Calculations on YAg(CO₃)₂(221̄) (#15) (terminated by O over O and 2 O) with r2SCAN yield an outward displacement of the outermost O atoms relative to the slab centre of 0.01 Å.
Calculations on the (10-1) surface of Sn2S3 (P21/m) (ending in SnS over S) with r2SCAN+rVV10 yield an outward displacement of the outermost Sn atoms relative to the slab centre of -0.04 Å and an outward displacement of the outermost S atoms relative to the slab centre of 0.10 Å.
Calculations on Ni₃Pt(101) (#139) (terminated by a half layer of Ni over Ni and Pt) with r2SCAN yield an outward displacement of the outermost Ni atoms relative to the slab centre of -0.24 Å.
Calculations on anti-Th3P4-type Pr₄Bi₃(100) (terminated by a half layer of Bi over 2 Pr) with r2SCAN+rVV10 yield an outward displacement of the outermost Bi atoms relative to the slab centre of -0.09 Å.
With r2SCAN, we obtain for CoPt(101) (#51) (terminated by Co over Pt) an outward displacement of the outermost Co atoms relative to the slab centre of -0.26 Å.
Calculations on the (10-12) surface of SrCd2As2 (P-3m1) (ending in As over Cd) with r2SCAN+rVV10 yield an outward displacement of the outermost As atoms relative to the slab centre of 0.05 Å.
Calculations on Ba₂Ni₂Rh(0001) (#166) (terminated by Ba over Ni) with r2SCAN+rVV10 yield an outward displacement of the outermost Ba atoms relative to the slab centre of -0.03 Å.
Calculations on Mn₂Sn₃O₈(311̄) (#12) (terminated by O over SnO₂) with r2SCAN+U yield an outward displacement of the outermost O atoms relative to the slab centre of 0.01 Å.